Computed values

Within rev-vdW-DF2, SiClI adsorbed on Si-terminated IrSi(011) (axes b < a < c) is found to have a shortest adsorbate-to-substrate Si–Ir bond distance of 2.32 Å, a shortest adsorbate-to-substrate I–Si bond distance of 2.77 Å, a Cl–Si bond length in the adsorbate of 2.08 Å and a Si–I bond length in the adsorbate of 2.66 Å.